AlRh (Pm$\bar{3}$m, No. 221), vacancy-assisted lanthanum migration, Al-site substitutional–vacancy pair, vacancy also on the Al site by r²SCAN (remark: not checked against measurements; an upper bound; activation energies built on it missed their lab check) => barrier to long-range 3D migration 2.21 eV, highest saddle-point energy for solute jumps, relative to the most stable solute–vacancy pair 0.18 eV